- triclinic Cu3Si4O10(OH)2 (No. 2): r2SCAN+U+rVV10 bulk modulus K 54 GPa